Computed values

The ligand transfer Cl* + Ga(CH3)3 → CH3* + GaCl(CH3)2, which hands CH3 to a top Hf atom (originally bonded to 4 O and 3 Cl) on chlorinated m-HfO2(-111), Cl areal density 9.2 × 10¹⁴ cm⁻² (1.31 nm² slab cell) was studied in RPBE//r²SCAN+rVV10 (remark: r2SCAN+rVV10 missed its lab check on barriers; a lower path may exist; includes the strain of a crowded layer; the saddle may be that of another motion), where its barrier height measured from the adsorbed state equals 1.93 eV, its energy of the TS referenced to the separated reactants equals 2.16 eV and its overall barrier including desorption (largest rise from any state to a later one) equals 2.16 eV.

The etch step (*N)SiF3 + COF2(g) → *N(COF) + SiF4(g) (COF2 breaking the last Si-N back bond; once the site has reacted with 2 HF) on β-Si3N4(0001) with F and NH coverages of 6.0 and 6.0 nm⁻² (A_cell = 1.50 nm²) was studied in HSE06-D3(BJ)//r²SCAN+rVV10 with a ωB97M-V cluster correction (remark: r2SCAN+rVV10 missed its lab check on barriers), where its barrier height ΔE‡ above the adsorbed pre-reaction complex equals 2.82 eV, its ΔE‡ measured from the separated reactants equals 2.49 eV, its backward barrier from the surface-bound products equals 3.57 eV and its overall energy barrier (largest increase from any state to a subsequent one, including desorption) equals 2.82 eV.

The etch step (*O)SiF3 + F(g) → *O• + SiF4(g) (F• breaking the last Si-O back bond, from the Si side; once the site has reacted with 2 HF) on α-cristobalite SiO2(101) with 4.9 F per nm² (1.63 nm² cell) was studied in HSE06-D3(BJ)//r²SCAN+rVV10 with a ωB97M-V cluster correction (remark: r2SCAN+rVV10 missed its lab check on barriers; a barrierless path may exist; semilocal DFT tends to lower or remove radicals' barriers), where its barrier height measured from the adsorbed state equals 0.47 eV, its energy of the TS referenced to the separated reactants equals 0.41 eV, its backward barrier from the adsorbed product state equals 1.30 eV and its overall barrier including desorption (largest rise from any state to a later one) equals 0.47 eV.

The reaction Si-H* + SiH3Me → Si-SiH2Me* + H2 (ligand exchange on a hydrogen-ended surface) on H-saturated Si(100)-2×1 (two H per dimer, one on each Si) (A_cell = 1.18 nm²) was studied in HSE06-D3(BJ)//r²SCAN+rVV10 (remark: not checked against measurements; a lower path may exist), where its intrinsic activation energy (adsorbed state to transition state) equals 2.39 eV, its E(TS) − E(separated reactants) equals 2.06 eV and its overall energy barrier including desorption (largest rise from any state to a subsequent one) equals 2.39 eV.

The etch step (*Ge)(*Si)(*SiH)Ge(OH) + H2O(g) + H2O(g) → (*Si)(*SiH)Ge(OH)2 + *GeH + H2O(g) (H2O breaking the Ge-Ge back bond, with a second H2O as the proton's relay) on Si0.5Ge0.5(100)-2×1 with one H saturating the dangling bond of each dimer atom (Ge site, starting neighbours O 1.81 Å, Si 2.40 Å, Si 2.47 Å, Ge 2.45 Å, the 2.45 Å bond breaks, 1.22 nm² surface cell) was studied in RPBE//r²SCAN+rVV10 (remark: r2SCAN+rVV10 missed its lab check on barriers; one random arrangement of the alloy), where its barrier height ΔE‡ above the adsorbed pre-reaction complex equals 2.09 eV, its ΔE‡ measured from the separated reactants equals 1.98 eV and its backward barrier from the surface-bound products equals 1.00 eV.

Within rev-vdW-DF2//r²SCAN+rVV10, the etch step (*Ge)2GeBr2 + HCl(g) → (*Ge)GeBr2Cl + *GeH (HCl breaking the Ge-Ge back bond; once the site has reacted with 1 Br2) on Ge(111) with one Br bonded to every outermost Ge atom (1.25 nm² slab cell) (remark: r2SCAN+rVV10 missed its lab check on barriers; a barrierless path may exist; a higher saddle may lie on the way; an adsorbed atom starts beneath the surface; includes the strain of a crowded layer; other bonds change too; the path was followed in a higher electronic state; the saddle covers only a later part of the step) is found to have a ΔE‡ relative to the initial state of 1.17 eV and an energy of the TS referenced to the separated reactants of -0.79 eV.

Within RPBE//r²SCAN+rVV10, the ligand transfer F* + HI → I* + HF, which hands I to a top Al atom (originally bonded to 2 O and 2 F) on amorphous Al2O3 (7.2 F nm⁻²) (1.11 nm² slab cell) (remark: r2SCAN+rVV10 missed its lab check on barriers; a lower path may exist; one patch of a glass that a learned potential made; the barrier may be largely the molecule's release from another site; the surface is metastable, as it has a lower form) is found to have a barrier height measured from the adsorbed state of 0.72 eV, an energy of the TS referenced to the separated reactants of 0.57 eV, a backward barrier from the adsorbed product state of 0.17 eV and an overall barrier including desorption (largest rise from any state to a later one) of 0.72 eV.

Within r²SCAN+rVV10, the reaction Ga-O + CH3OH → Ga-OCH3 + H-O of one molecule with one Ga-O bond in InGaZnO4 (amorphous) (for the bond that gave the lowest TS in the search) (remark: barely checked against measurements; a learned potential made the glass; probably about 0.2 eV too low, to judge by coupled cluster on molecules; the search is unsure in glasses with a metal; the molecule may have easier ways to react; includes the molecule's move from another atom, where it may react more easily) is found to have a transition-state energy above the molecule's lowest state beside the bond of 0.20 eV.

The reaction B(C2H5)3(g) + H* → B(C2H5)2* + C2H6(g) (exchange with a surface group; the molecule's C atom bonds to the surface group's H atom, and the rest of the molecule stays on the surface) at a surface N atom on hydrogen-terminated GaN(000-1) surface (H-covered to 0.75 monolayer, 1.05 nm² periodic surface cell) was studied in HSE06-D3(BJ)//r²SCAN+rVV10 (remark: not checked against measurements), where its ΔE‡ (from the adsorbed state) equals 2.22 eV, its apparent barrier referenced to separated reactants equals 1.41 eV, its backward barrier from the adsorbed products equals 2.86 eV and its overall energy barrier including desorption (largest rise from any state to a later one) equals 2.22 eV.

The reaction B(C2H5)3(g) → B(C2H5)2* + C2H5* (dissociative adsorption; B(C2H5)2 goes to the N rest atom and C2H5 to the Al adatom) at an adatom and the nearest rest atom (bare Al and bare N) on clean AlN(000-1)-(2×2) surface with Al adatoms (in-plane supercell area 1.00 nm²) was studied in RPBE//r²SCAN+rVV10 (remark: r2SCAN+rVV10 missed its lab check on barriers), where its ΔE‡ (from the adsorbed state) equals 0.40 eV, its apparent barrier referenced to separated reactants equals 0.67 eV, its ΔE‡_rev equals 2.17 eV and its Ea,overall (largest energy increase from any state to a later one) equals 0.67 eV.